Calculated properties

formula, symmetry, case, theory, remark, result
VNbCB, R3m, -, PBE, -, electronic density of states near the Fermi level (within about 0.2 eV) 0.490 states/eV per atom; average Fermi velocity 3.612 10⁵ m/s
PtNi3, Pmmm, +1.6% uniaxial strain along [010], PBEsol, -, electronic density of states near the Fermi level (within about 0.2 eV) 1.564 states/eV per atom; spin polarisation near the Fermi level -71.77 %; maximum local spin moment 0.730 μB; strain-induced change in total energy 1.330 meV/atom; longitudinal stress in uniaxial tension (+) or compression (−) 2.641 GPa
Hf5Al2C3, R-3m, at 4 GPa, PBE, -, electronic density of states near the Fermi level (within about 0.2 eV) 0.272 states/eV per atom
WAl3N4, P-6m2, on the lattice of WMo3N4, PBEsol, -, electronic density of states near the Fermi level (within about 0.2 eV) 0.346 states/eV per atom
AuMn, Pm-3m, on the lattice of NiMn, r2SCAN, -, electronic density of states near the Fermi level (within about 0.2 eV) 0.522 states/eV per atom; average Fermi velocity 7.042 10⁵ m/s; spin polarisation near the Fermi level -51.65 %; Voigt–Reuss–Hill shear modulus 75.58 GPa; Young's modulus E in the Hill approximation 213.7 GPa; C11 428.0 GPa
VOBr (vanadium(III) oxide bromide), -, "two-dimensional (2D) nanosheet, +2% biaxial strain in its plane", revPBE, -, electronic density of states near the Fermi level (within about 0.2 eV) 0.820 states/eV per atom; spin polarisation near the Fermi level 100 %; maximum local spin moment 1.966 μB; strain-induced change in total energy 5.826 meV/atom; avg. in-plane σ2D (tension > 0) 1.918 N/m
ZrSi4C3Ge2, R3m, at 9 GPa, r2SCAN+rVV10, "doubtful: the cells may differ in a second way, such as a distortion that only some of them made, so their differences needn't come from the stated change", electronic density of states near the Fermi level (within about 0.2 eV) 0.303 states/eV per atom
HfScW2Mo2, Imm2, -, LDA, -, electronic density of states near the Fermi level (within about 0.2 eV) 0.691 states/eV per atom